Computed values

When Si–Br bond scission (SiBr* → Br* + Si*) on Si-terminated C54-TiSi2(111) is calculated with RPBE//rev-vdW-DF2, the ETS − EIS, with the adsorbed reactant as initial state is 0.33 eV.
We ran optB88-vdW//rev-vdW-DF2 on C2H6(ads) → 2 CH3(ads) on Ru(10-11) (remark: the same calculation in rev-vdW-DF2 missed its lab check; only an estimate, as no saddle converged) and found that its ETS − EIS, with the adsorbed reactant as initial state is 1.88 eV and its transition-state energy referenced to the vapour-phase reactant is 1.48 eV.
When the N-transfer step from adsorbed CH3C(C)N to the Mo(321) surface, CH3C(C)N* → CH3CC* + N* is calculated with r²SCAN+rVV10//rev-vdW-DF2 (remark: the same calculation in rev-vdW-DF2 missed its lab check), the ETS − EIS, with the adsorbed reactant as initial state is 0.94 eV.
When the F-transfer step from adsorbed SiF3 to the Ir(111) surface, SiF3* → SiF2* + F* is calculated with r²SCAN+rVV10//rev-vdW-DF2 (remark: the same calculation in rev-vdW-DF2 missed its lab check), the ETS − EIS, with the adsorbed reactant as initial state is 1.61 eV.
When the reaction CH2CCH* → CH2* + CHC* on Si-terminated NiSi2(111) is calculated with r²SCAN+rVV10//rev-vdW-DF2 (remark: the same calculation in rev-vdW-DF2 missed its lab check), the ETS − EIS, with the adsorbed reactant as initial state is 2.31 eV.
When the reaction CH3C(CH2)(CH3)N* → CH3C(CH2)CH3* + N* on W(110) is calculated with optB88-vdW//rev-vdW-DF2 (remark: the same calculation in rev-vdW-DF2 missed its lab check), the ETS − EIS, with the adsorbed reactant as initial state is 0.72 eV.
When the reaction W(CO)5* → W(CO)4* + CO* on Si-terminated tetragonal WSi2(112) is calculated with RPBE//rev-vdW-DF2, the ETS − EIS, with the adsorbed reactant as initial state is 0.35 eV.
We ran RPBE//rev-vdW-DF2 on the reaction CH2CCHC* → CHCCHC* + H* on Al-terminated θ-CuAl2(001) (remark: the surface itself rearranges) and found that its ETS − EIS, with the adsorbed reactant as initial state is 1.27 eV.
We ran optB88-vdW//rev-vdW-DF2 on the dissociation AlH2(Me-amd)* → AlH2* + Me-amd* on the Al/Co-terminated CoAl(110) surface (Me-amd: N,N'-dimethylacetamidinate) (remark: the same calculation in rev-vdW-DF2 missed its lab check; the path may rise further; a much lower path may exist; only an estimate, as no saddle converged) and found that its ETS − EIS, with the adsorbed reactant as initial state is 1.25 eV and its transition-state energy referenced to the vapour-phase reactant is -2.33 eV.
We ran RPBE//rev-vdW-DF2 on the reaction Co(CH3NC(CH2)NCH3)(Me-amd)* → Co(Me-amd)* + CH3NC(CH2)NCH3* on Si-terminated CoSi2(111) (Me-amd: N,N'-dimethylacetamidinate) (remark: the barrier may be too low, as DFT didn't follow the whole path) and found that its ETS − EIS, with the adsorbed reactant as initial state is 0.94 eV.
When surface decomposition of AlH3* to AlH2* + H* on the Al termination of Al3Ta(110) is calculated with optB88-vdW//rev-vdW-DF2 (remark: the same calculation in rev-vdW-DF2 missed its lab check; the top lies below the separated reactants or products), the ETS − EIS, with the adsorbed reactant as initial state is 0.58 eV and the transition-state energy referenced to the vapour-phase reactant is -1.51 eV.
When Mo(NH3)(OH)(ad) → MoO(NH3)(ad) + H(ad) on β-Mo2N(001) (Mo/N-terminated) is calculated with r²SCAN+rVV10//rev-vdW-DF2 (remark: the same calculation in rev-vdW-DF2 missed its lab check), the ETS − EIS, with the adsorbed reactant as initial state is 0.95 eV.
We ran r²SCAN+rVV10//rev-vdW-DF2 on the reaction Ti(N(CH3)2)2Cl2* → Ti(N(CH3)2)Cl2* + N(CH3)2* on N/Ti-terminated TiN(100) (remark: the same calculation in rev-vdW-DF2 missed its lab check) and found that its ETS − EIS, with the adsorbed reactant as initial state is 1.75 eV and its transition-state energy referenced to the vapour-phase reactant is -2.18 eV.
When the reaction RhCp(CO)2* → RhCp(CO)* + CO* on Rh(111) precovered with 3.8 NH per nm² (1.57 nm² cell) is calculated with RPBE//rev-vdW-DF2, the ETS − EIS, with the adsorbed reactant as initial state is 0.24 eV, the transition-state energy referenced to the vapour-phase reactant is -0.71 eV and the ETS(covered) − ETS(clean), both relative to the gas phase is 0.68 eV.
When breakdown of HCOOH already adsorbed on nickel (111) into HCO* and OH* is calculated with optB88-vdW//rev-vdW-DF2 (remark: the same calculation in rev-vdW-DF2 missed its lab check), the ETS − EIS, with the adsorbed reactant as initial state is 0.71 eV and the transition-state energy referenced to the vapour-phase reactant is -0.01 eV.
We ran r²SCAN+rVV10//rev-vdW-DF2 on the surface reaction HCN* → CN* + H* on the Si-terminated PtSi(011) surface (axes b < a < c) (remark: the same calculation in rev-vdW-DF2 missed its lab check; the saddle is mainly another motion than the bond's breaking) and found that its ETS − EIS, with the adsorbed reactant as initial state is 0.91 eV and its transition-state energy referenced to the vapour-phase reactant is -0.49 eV.
We ran r²SCAN+rVV10//rev-vdW-DF2 on the reaction Mo(N(CH3)2)4* → Mo(CH3NCH2)(N(CH3)2)3* + H* on Si-terminated tetragonal MoSi2(112) (remark: the same calculation in rev-vdW-DF2 missed its lab check) and found that its ETS − EIS, with the adsorbed reactant as initial state is 1.25 eV and its transition-state energy referenced to the vapour-phase reactant is -0.64 eV.
When RuH(PF3)3* dissociation to RuH(PF3)2* + PF3* on RuAl(100)-Al is calculated with optB88-vdW//rev-vdW-DF2 (remark: the same calculation in rev-vdW-DF2 missed its lab check; only an estimate, as no saddle converged), the ETS − EIS, with the adsorbed reactant as initial state is 0.61 eV.
When SiHOH* dissociation to OH* + SiH* on Mo5Si3(110)-Si is calculated with r²SCAN+rVV10//rev-vdW-DF2 (remark: the same calculation in rev-vdW-DF2 missed its lab check), the ETS − EIS, with the adsorbed reactant as initial state is 0.90 eV.
When the reaction AlH(CH3)Br* → AlHBr* + CH3* on Al-terminated γ-TiAl(110) is calculated with optB88-vdW//rev-vdW-DF2 (remark: the same calculation in rev-vdW-DF2 missed its lab check), the ETS − EIS, with the adsorbed reactant as initial state is 0.41 eV and the transition-state energy referenced to the vapour-phase reactant is -1.40 eV.
We ran rev-vdW-DF2 on CH3NH2* → CH3* + NH2* on the Ni/Si-terminated NiSi(010) surface (b < a < c) (remark: this method missed its lab check) and found that its ETS − EIS, with the adsorbed reactant as initial state is 1.96 eV and its transition-state energy referenced to the vapour-phase reactant is 0.53 eV.
We ran optB88-vdW//rev-vdW-DF2 on the reaction Al(C2H5)3* → Al(C2H5)2* + C2H5* on Al/Ni-terminated NiAl(110) precovered with 5.3 C2H5 per nm² (0.94 nm² cell) (remark: the same calculation in rev-vdW-DF2 missed its lab check on clean surfaces' barriers; the layer rearranges into a lower form than its reference; an adsorbed state may be short-lived; counts from the reactant's rearranged layer; the top may be too high, as its layer is in a higher form than the reactant's) and found that its ETS − EIS, with the adsorbed reactant as initial state is 1.98 eV.
We ran r²SCAN+rVV10//rev-vdW-DF2 on the reaction AlCl2* → AlCl* + Cl* on Al/Sc-terminated Al3Sc(111) (remark: the same calculation in rev-vdW-DF2 missed its lab check) and found that its ETS − EIS, with the adsorbed reactant as initial state is 0.22 eV.
We ran r²SCAN+rVV10//rev-vdW-DF2 on the elementary step CH3CH* → CH3C* + H* on the Si-terminated (210) surface of TiSi (cell with b < c < a) (remark: the same calculation in rev-vdW-DF2 missed its lab check) and found that its ETS − EIS, with the adsorbed reactant as initial state is 0.99 eV.
When the fragmentation Ta(NH)Cl4(a) → TaCl4(a) + NH(a) on (10-11)-oriented ε-TaN with nitrogen termination is calculated with optB88-vdW//rev-vdW-DF2 (remark: the same calculation in rev-vdW-DF2 missed its lab check; a bond is so stretched that an adsorbate may be little more than its pieces; the barrier may be far too high, as the path may not begin at the reactant's lowest pose), the ETS − EIS, with the adsorbed reactant as initial state is 1.43 eV.
We ran r²SCAN+rVV10//rev-vdW-DF2 on the reaction COH* → CO* + H* on Sc/Si-terminated ScSi(010) (axes c < a < b) (remark: the same calculation in rev-vdW-DF2 missed its lab check; the program warned about an electronic state) and found that its ETS − EIS, with the adsorbed reactant as initial state is 0.62 eV.
When the reaction cyclo[CCHCHCHCH]* → cyclo[CCCHCHCH]* + H* on Si-terminated ZrSi2(021) (axes c < a < b) is calculated with RPBE//rev-vdW-DF2, the ETS − EIS, with the adsorbed reactant as initial state is 0.87 eV.